Calculated properties

Ag8In7TcTe8Se8 (C2); r²SCAN+rVV10; cell volume per atom: 29.9 Å³/atom
tetragonal GeO4Ti (No. 109); DFT-HSE06; calculated VBM–CBM gap: 3.17 eV
trigonal Ag18CuN6O18Se5 (No. 143); DFT-r2SCAN; formation energy from the elements: -0.02 eV atom⁻¹
MnNbSe5 (P21/m); DFT-r2SCAN (remark: the magnetic order is undecided); net magnetization: 0.00 Bohr magnetons per atom
monoclinic GeH2O4Sr (No. 9); DFT-HSE06; formation energy from the elements: -1.90 eV atom⁻¹
monoclinic Ag2PdPt3S8 (No. 10), wavelength: 589; HSE06 with independent particles, at long wavelengths; long-wavelength refractive index (HSE06-IPA): 3.57; zero-frequency IPA birefringence from the HSE06 band structure: 0.392
triclinic Cu5Pd4Sb (No. 2); DFT-r2SCAN; modulus of rigidity (G): 50 GPa; Young's modulus (Y): 136 GPa
tetragonal Mo2TaTi2 (No. 139); DFT-r2SCAN; formation energy from the elements: -0.09 eV atom⁻¹
tetragonal ordered CdTe0.25Se0.75 (No. 121); r²SCAN+rVV10; formation energy from the elements: -0.67 eV atom⁻¹
orthorhombic Au2O3Si (No. 19), start: HSE06; G0W0@HSE06; smallest direct quasiparticle gap from G0W0 on top of HSE06: 2.82 eV; minimum direct gap minus fundamental gap (G0W0 on HSE06): 0.49 eV
hexagonal Mg5Tc2 (No. 194); DFT-r2SCAN; maximum local moment m_max: 1.06 Bohr magnetons; saturation magnetic polarisation J_s: 0.00 T; magnitude of the spin polarisation of the Fermi-level density of states: 0.00 %; energy gain of the FM state over the most stable alternative spin configuration: -30 meV per magnetic atom
Hf15TcO32 (P1); DFT-r2SCAN; incompressibility: 218 GPa